Calculated properties

formula; symmetry; theory; result
hexagonal Mg₆AuBi₂; P6̄2m; r²SCAN; "mean Bader charge (Mg) 1.50 e; mean Bader charge (Au) -4.21 e; mean Bader charge (Bi) -2.39 e"
orthorhombic K₃Lu(BO₃)₂; Pnnm; r²SCAN; "mean Bader charge (K) 0.84 e; mean Bader charge (Lu) 2.26 e; mean Bader charge (B) 2.39 e; mean Bader charge (O) -1.60 e"